Q: What does r²SCAN on HSE06 geometries give for Al on B's site next to B on N's site in h-BN (space group P63/mmc) (at the measured lattice, charge +1, spin 1/2, about Cs symmetry, nucleus: B with 2 B at 1.59 to 1.60 Å, part of the defect and with the most spin) (remark: in a test radical the isotropic part was over 25% off the all-electron value)?
A: The ¹¹B isotropic HFCC is 223 MHz and the axial part b of the boron-11 hyperfine tensor (where A∥ = a + 2b) is 28.6 MHz.